formula, space group, case, method, remark, ionization potential [eV], experiment
(110)-oriented zinc monoselenide surface, -, film thickness 8.1 Å, AM05, -, 5.8, "ionisation energy 6.82 eV ((110) face, photothreshold)"
(001)-oriented palladium difluoride surface, "Pa-3, cubic", film thickness 10.5 Å, PBEsol, "doubtful: the cells may differ in a second way, such as a distortion that only some of them made, so their differences needn't come from the stated change", 6.5, -
(11-20)-oriented GaAl2P3 surface, "P3m1, trigonal", film thickness 3.9 Å, PBEsol, -, 5.9, -
(111)-oriented germanium surface, -, H-terminated 10.0 Å slab, r2SCAN, -, 4.7, -